the reaction Ru(tmm)(CO)3* → Ru(CH2C(CH)CH2)(CO)3* + H* on Al-terminated RuAl(100) precovered with 6.2 CH3 per nm², 1.61 nm² cell, tmm: trimethylenemethane by rev-vdW-DF2 (remark: this method missed its lab check on clean surfaces' barriers; the barrier may be too high, as the path starts above the reactants' lowest state; the barrier may be too low, as DFT didn't follow the whole path) -> activation barrier from the adsorbed reactant 1.80 eV, energy of the transition state relative to the gas-phase reactant 1.18 eV, energy of the transition state less that on the clean surface, both relative to the gas 1.42 eV
clean Ru(0001), surface Ru atom (bonded to H and 9 Ru; level with the adsorbate-free surface's top heavy atom) beside intact adsorbed Pt(MeCp)Me3, 0.99 nm⁻² coverage by RPBE ΔSCF on r2SCAN+rVV10 geometries (remark: its lab check passed, but had no case like this; partly dissociated, with a bond stretched by over 18%; at best metastable, as a reacted form is lower) -> core-level Ru 3d5/2 binding energy (from the Fermi level, calibrated to one measured line) 279.70 eV, core-level Ru 3d5/2 binding-energy shift (relative to the substrate's own line) -0.30 eV
clean AlN(0001) with a 2×2 Al-adatom reconstruction, reaction AlCl3(g) → AlCl2* + Cl* (dissociative adsorption; AlCl2 goes to the Al adatom and Cl to the Al rest atom) at an adatom and the nearest rest atom (bare Al and bare Al), surface cell area 1.00 nm² by rev-vdW-DF2//r2SCAN+rVV10 (remark: r2SCAN+rVV10 missed its lab check on barriers; a barrierless path may exist; a lower path may exist; one fragment hasn't reached its own site; the saddle may be that of another motion) -> activation barrier (from the adsorbed state) 0.63 eV, transition-state energy (relative to the separated reactants) -2.46 eV
polar orthorhombic (Pca21) HfO2 with Sc on 9.38% of the cation sites and V on 9.38% of the cation sites, stress-free, one quasi-random Hf26Sc3V3O64 cell, uniform polarization reversal with oxygen crossing the cation planes, through Pbcm by HSE06 on r2SCAN+rVV10 geometries -> theoretical band gap (at the transition state) 3.14 eV
clean Cu(111), reaction MoF6 → MoF5* + F* (dissociative adsorption), surface cell area 0.88 nm² by rev-vdW-DF2//r2SCAN+rVV10 (remark: not checked against measurements) -> adsorption energy before reaction (negative if bound) -0.82 eV
amorphous indium gallium oxide with an atomic In:Ga ratio of 1:1, O atom (of a hydroxyl; neighbours Ga at 1.92 Å (which has 4 O), Ga at 1.98 Å (4 O); H at 0.977 Å; 0.98 Å from the defect) at interstitial H (charge +1; as a hydroxyl; nearest metals Ga at 2.4 Å, Ga at 2.5 Å, Ga at 2.5 Å, Ga at 2.6 Å and In at 3.2 Å) by HSE06 on r2SCAN geometries (remark: such values missed their lab check; a learned potential made the glass) -> quadrupole coupling C_Q of ¹⁷O 6.29 MHz, field-gradient asymmetry η 0.71
beta-Si3N4 in P63/m, interstitial O next to interstitial O, net spin 0 μB at charge 0 and 1 μB at charge -1, in a metastable form at charge -1 by HSE06 hybrid DFT (remark: a lower electronic state was found; such barriers missed their lab check, and real ones can be far lower) -> classical capture barrier from the configuration-coordinate curves (hole capture at charge -1) 0.22 eV, Marcus capture barrier (hole capture at charge -1) 0.11 eV
wurtzite AlN doped with Y (25% of all cation sites), with the dopants filling adjacent c-planes in sequence, stress-free Al36Y12N48 supercell, coherent polarization reversal via the layered hexagonal structure by r2SCAN meta-GGA -> spontaneous polarization (half the charge switched along c) 120.4 μC/cm²
a single Ti adatom on monolayer 1T-ZrS2 by DFT (PBEsol) (remark: the same calculation in r2SCAN+rVV10 missed its lab check on metal adatoms) -> adsorption energy from the free atom (negative if bound) -5.810 eV
cubic Mo (molybdenum) in Im-3m, brittle cleavage along a (100) sheet of Se solutes occupying Mo lattice sites, Γ_Se = 2.52 nm⁻² (1 per 4 primitive 2D cells), cell charge q = 0, cleaved between atomic planes spaced by 1.58 Å by r2SCAN meta-GGA (remark: this method missed its lab check; r2SCAN probably overstates the clean faces' magnetism) -> change in the relaxed work of separation per Se atom (its segregation energy from the crystal to the new surface, negative if it embrittles) -3.23 eV, relative change in the relaxed work of separation (from the pure crystal's) -19.1 %
F⁻-induced Si–O bond scission in the SiO2 model cluster Si(OH)2F-OSiH3 in water, no extra explicit H2O, [etchant] = 1 M, associative mechanism by ωB97M-V/C-PCM//B3LYP-D4 (remark: this method missed its lab check; the change with temperature is unreliable; with so few waters the barrier may be far off) -> log10 of the Eyring rate per bond in s⁻¹ (80 °C, 1 mol/L of etchant) 2.9
monoclinic zirconium dioxide in P2_1/c, hafnium incorporated on the zirconium sublattice complexed with niobium incorporated on the zirconium sublattice (Hf_Zr–Nb_Zr), net charge -1, spin quantum number 1, approx. C1 local symmetry by PBEsol on HSE06 geometries -> net spin on all the Hf atoms 0.01 electrons, net spin on all the Nb atoms 1.25 electrons, net spin on all the O atoms 0.47 electrons, net spin on all the Zr atoms 0.28 electrons
Si(100)-(2×1):H with one H per dimer atom, etch step (*Si)2(*SiH)Si• + CH3Cl(g) → (*Si)2(*SiH)SiCl + CH3(g) (the dangling bond taking Cl from CH3Cl), 1.18 nm² supercell by r2SCAN+rVV10 (remark: not checked against measurements) -> adsorption energy before reaction (negative if bound) -0.24 eV, reaction energy (from the separated reactants to the separated products) -0.62 eV, reaction energy (from the separated reactants to the adsorbed products, before desorption) -0.67 eV, desorption energy of the gaseous product 0.06 eV
ferroelectric lithium tantalate, indium incorporated on the tantalum sublattice (In_Ta) by r2SCAN meta-GGA -> displacement of the In atom from the lattice site (charge +2) 0.28 Å
the reaction CH3OH* → CH3O* + H* on Rh(211) precovered with 1.7 (Cp) per nm², 1.78 nm² cell by optB88-vdW//rev-vdW-DF2 (remark: not checked against measurements; the search may have missed a lower arrangement of the layer) -> reaction energy (each species adsorbed separately) -0.60 eV
cubic GaAl3P4 in P-43m, zinc at an interstitial site (Zn_i), atomically ordered alloy by HSE06 hybrid DFT (remark: a further charge may be stable; a lower state may be missing; this method missed its lab check) -> highest stable charge 2 e
(0001)-oriented hexagonal La2O3 with a hydroxylated surface carrying 10.0 OH sites per nm², surface O atom (bonded to H and 2 La, and to Hf of the adsorbate; level with the adsorbate-free surface's top heavy atom) beside the adsorbed product of the step O-Hf(NMe2)3* + H2O → O-Hf(NMe2)2(OH)* + HNMe2 (earlier: Hf(NMe2)4 binds at O-H and loses NMe2 as HNMe2), 0.83 nm⁻² coverage by r2SCAN ΔSCF on r2SCAN+rVV10 geometries (remark: its lab check passed, but had no case like this; one of several forms of this termination; the surface is metastable, as it has a lower form; the substrate's O line converged slowly; the product may have lower forms) -> initial-state part of the O 1s shift (relative to the substrate's own line) 1.36 eV
reaction I2* → 2 I* on N-terminated ε-TaN(10-11) by optB88-vdW//rev-vdW-DF2 (remark: the same calculation in rev-vdW-DF2 missed its lab check; no saddle, as the path falls straight to the products; a reactant or product has no intact minimum) -> energy of the proposed path's top relative to the gas-phase reactant -1.13 eV
hydroxylated monoclinic HfO2(001), with 7.6 bridging OH per nm², then modified (OH replaced by F: 0.9 per nm²), recoil ejection of F from the surface, kick along the outward normal to the F atom, which has 2 F-Hf bonds to the surface and lies 0.60 Å below the highest atom, 1.06 nm² cell at 0 K by r2SCAN meta-GGA -> mean length of its F-Hf bonds to the surface (before the kick) 2.13 Å, Bader charge of the kicked F (before the kick) -0.75 e, mean Bader charge of the Hf bonded to it (before the kick) 2.62 e
t-phase Hf0.5Zr0.5O2 (space group P42/nmc) with 6.25 cation% Ba and 6.25 cation% W, unstressed, disorder represented by a single Hf14Zr14Ba2W2O64 quasirandom cell by r2SCAN+rVV10 (remark: this method missed its lab check; the tetragonal cell is distorted, and is tetragonal only on average) -> energy relative to the polar Pca21 phase -18.6 meV per formula unit
InGaZnO4 (amorphous, low density, 5.24 g/cm³), O atom (bonded to 1 In and 2 Ga; 2.88 Å from the defect) at an O vacancy with one H 2.3 Å away (charge +1; as H on metal; the missing O was bonded to 1 In, 1 Ga and 1 Zn; the metals nearest to the vacant site are In at 2.1 Å, Zn at 2.4 Å, Ga at 3.3 Å, In at 3.5 Å and Zn at 3.7 Å) by r2SCAN meta-GGA (remark: such values missed their lab check; a learned potential made the glass; includes a lasting rearrangement of the glass) -> quadrupole coupling C_Q of ¹⁷O 5.14 MHz, field-gradient asymmetry η 0.35
aqueous cleavage of the Ge-O bond of Ge(GeH3)3-OGeH3 (a cluster model of germanium's native oxide) by acid hydrolysis with H3O⁺, microsolvated by 3 extra waters, 1 mol/L etchant, associative route by ωB97M-V/SMD//B3LYP-D4 (remark: this method missed its lab check; no saddle was found, so a constrained structure stands in for it) -> electronic energy of the first transition state relative to the separated reactants (Ge-O forms) -36.2 kJ/mol
ferroelectric Pca2_1 ZrO2(111) film sandwiched between Ru(0001) electrodes under short-circuit conditions, 6 cation planes thick, hcp Ru strained to fit the film, abrupt single-domain model, polarization counted from cubic fluorite, with 1/2 O removed for each outermost cation at its top interface, polarized toward the top interface by r2SCAN+rVV10 (remark: the same calculation in HSE06 missed its lab check) -> electron barrier (interface that the polarization points away from) 1.56 eV, electron barrier (interface that the polarization points toward) 1.42 eV, hole barrier (interface that the polarization points away from) 2.83 eV, hole barrier (interface that the polarization points toward) 2.96 eV
HfZrO4 (HZO) in Pc, aluminum incorporated on the zirconium sublattice complexed with gallium incorporated on the hafnium sublattice (Al_Zr–Ga_Hf), polar orthorhombic phase, Hf and Zr in alternate (001) planes, charge -1, spin 1/2, about C1 symmetry, nucleus: Al with 6 O at 1.92 to 2.00 Å, part of the defect, 1.95 Å from the atom with the most spin by PBEsol on HSE06 geometries (remark: this charge is never the stable one; the isotropic part lacks core polarization) -> isotropic ²⁷Al hyperfine coupling a -23.1 MHz, axial ²⁷Al hyperfine coupling b (A∥ = a + 2b) 0.79 MHz
Ge(GeH3)(OH)2–OGeH3 in aqueous solution, before the bond indicated by the dash is attacked by ωB97M-V/SMD//B3LYP-D4 -> Ge-O Wiberg bond order (bond to the leaving group) 0.76, intrinsic atomic orbital charge on the central Ge 1.36 e, intrinsic atomic orbital charge on the leaving O -0.95 e, HOMO energy -9.857 eV, LUMO energy (may be a diffuse state) 0.754 eV
α-quartz SiO2 in P3221, Mg on Si's site next to interstitial Li, charge 0, spin 1/2, about C1 symmetry, nucleus: Mg with 4 O at 1.83 to 1.99 Å and 1 Li at 2.60 Å, part of the defect, 1.99 Å from the atom with the most spin by HSE06 hybrid DFT (remark: the isotropic part lacks core polarization) -> isotropic ²⁵Mg hyperfine coupling a 2.65 MHz, axial ²⁵Mg hyperfine coupling b (A∥ = a + 2b) -0.29 MHz
a Si vacancy near the interface of nitrided SiO2 on the polar faces of 4H-SiC, 1.3 Å into the 4H-SiC from interface 2, the C face, (000-1), of 4H-SiC against nitrided SiO2, at a site bonded to 2 C + 2 N by HSE06 hybrid DFT (remark: one site in one model; the defect moves or rebonds away from this site) -> net spin moment (charge state +2) 0.00 μB, shortest distance across the vacancy, N-C (charge state +2) 1.42 Å
amorphous indium zinc oxide with an atomic In:Zn ratio of 1:1, O atom (bonded to 1 In and 3 Zn; 2.64 Å from the defect) at an O vacancy (charge 0; the missing O was bonded to 2 In and 2 Zn; nearest metals In at 1.4 Å, Zn at 1.7 Å, In at 2.6 Å, Zn at 2.7 Å and Zn at 3.0 Å) by HSE06 on r2SCAN geometries (remark: such values missed their lab check; a learned potential made the glass; it may ionize in a larger cell) -> quadrupole coupling C_Q of ¹⁷O -2.08 MHz
a-SiO_x with x = 1.75 (simulation cell: Si40O70), reaction Si-O + HBr → Si-Br + H-O of one molecule with one Si-O bond, at one 1.65 Å bond picked for a low transition state, with the attacked Si bonded to 3 O and 1 Si, and the leaving O to 2 Si at an angle of 135° to the bond, before the molecule comes by r2SCAN+rVV10 (remark: the glass is a bond-switching model) -> Bader charge of the attacked Si 2.45 e, Bader charge of the leaving O -1.64 e
gaseous Hf(vinyl)(NMe2)3, name: tris(dimethylamido)(vinyl)hafnium by ωB97M-V//ωB97X-D3(BJ) (remark: not checked against measurements; the ion is at best metastable) -> adiabatic electron affinity -0.39 eV, anion vertical detachment energy 0.23 eV
amorphous indium gallium zinc oxide with an atomic ratio of In:Ga:Zn = 1:4:1, O atom (bonded to 1 In and 2 Ga; 3.14 Å from the defect) at an O vacancy (charge +2; the missing O was bonded to 1 In and 3 Ga; nearest metals Ga at 2.1 Å, Ga at 2.2 Å, Ga at 2.3 Å, In at 2.5 Å and Ga at 3.1 Å) by r2SCAN meta-GGA (remark: such values missed their lab check; a learned potential made the glass; includes a lasting rearrangement of the glass) -> quadrupole coupling C_Q of ¹⁷O 5.19 MHz, field-gradient asymmetry η 0.50
β-ZrF4(100) decorated with a single ZrF4 unit, reaction Zr(OCH3)* + F* + CH3OH(g) → Zr(OCH3)2* + HF(g) at the added Zr atom (originally bonded to 6 F), surface unit cell of 1.54 nm² by rev-vdW-DF2//r2SCAN+rVV10 (remark: not checked against measurements; a state may be metastable) -> reaction energy of the ligand's uptake 0.09 eV